Computed values

[r2SCAN+rVV10] H4OF2 [P21/c, No. 14]: effective hole mass 21° away from the [101] direction = 4.0 m₀, hole mass along the b-axis = 5.2 m₀, hole band mass in a direction inclined at 30° to [100] = 16 m₀